Computed values

Within r²SCAN, Ca3Ag8Zn (space group R3m) is found to have a mean atoms-in-molecules (AIM) charge on Ca of 1.38 e, a mean atoms-in-molecules (AIM) charge on Ag of -0.50 e and a mean atoms-in-molecules (AIM) charge on Zn of -0.15 e. Within r²SCAN+rVV10, Cs2CuSbCl6 (space group Fm-3m) is found to have a ΔE_hull of 17 meV atom⁻¹, a cohesive energy of 3.20 eV/atom, a density ρ of 4.02 g/cm3 and a DFT+SOC formation energy of -1.559 eV/atom. Ni2Se2BrCl (space group Pmm2) was studied in r²SCAN+rVV10, where its minimum Ni–Cl interatomic distance equals 2.28 angstrom, its minimum Ni–Se interatomic distance equals 2.34 angstrom and its minimum Ni–Br interatomic distance equals 2.39 angstrom. Within r²SCAN+rVV10, Cs3AsO3S (space group P2_1/m) is found to have an elastic shear modulus of 13.6 GPa, an elastic modulus (E) of 35.0 GPa, a Poisson's coefficient ν of 0.29, a density ρ of 4.55 g/cm3, a modulus of hydrostatic compression of 26.7 GPa and a universal anisotropy factor AU of 0.25. Within r²SCAN+U, RbV(SO4)2 (space group R-3) is found to have a net magnetization of 0.17 μ_B/atom. Y2NiMnO6 (space group C2/m) was studied in r²SCAN+U, where its C11 equals 291 GPa, its C12 equals 100 GPa, its C13 equals 146 GPa, its C22 equals 301 GPa, its C23 equals 138 GPa and its C33 equals 315 GPa. Within r²SCAN, YInGa2 (space group P4/mmm) is found to have a formation energy of -0.51 eV/atom. Within HSE, Cs2PO3F (space group Pnma) is found to have a calculated energy gap of 6.28 eV.